DFT results

We ran LDA on a neutral native Te interstitial (Teᵢ) in Sn₃Ge₅SeTe₇ (space group #1) (32-atom supercell, elemental reference states) (remark: doubtful: it includes the strain energy of another functional's geometry) and found that its E_form is 2.35 eV.
When Ti₈InPbSn₂ (space group #44) is calculated with r2SCAN, the E_form is -0.27 eV/atom.
When Cd₃Zn₂Se₄Te (space group #160) is calculated with r2SCAN, the calculated largest energy gap near the Fermi level is 0.313 eV and the calculated electronic gap between occupied and empty levels is 0.313 eV.
When As replacing Nb (As_Nb) in A15 niobium-germanium (space group #223) (1/24 substitution) is calculated with r2SCAN, the ΔE_sub is -0.23 eV.
We ran HSEsol on TiV₃C₂P₂ (space group #156) and found that its DOS within ~0.4 eV of E_F is 0.285 states/eV per atom.
When the (110) facet of NbRh (space group #11) (slab thickness = 9.5 Å) is calculated with r2SCAN, the E_surf is 2.34 J m-2.
When N replacing C (N_C) (site 2 of 4) in Nb₂W₅C₇ (space group #187) (14.3% N doping) is calculated with HSE12s, the DOS within ~0.4 eV of E_F is 0.230 states/eV per atom.
When GeSSe (space group #14) is calculated with r2SCAN+D3(BJ), the E_form is -0.37 eV/atom.